Calculated properties

β-Si$_{3}$N$_{4}$(0001) with a mixed termination of 6.0 NH and 6.0 F per nm², etch step (*N)2(*NH)SiF + HF(g) + HF(g) → (*N)(*NH)SiF2 + *NH + HF(g) (HF breaking the Si-N back bond (to *N), with a second HF as the proton's relay), simulation cell of 1.50 nm² by r²SCAN+rVV10 (remark: not checked against measurements) -> pre-reaction coadsorption energy of the two molecules (negative values indicate binding) -0.79 eV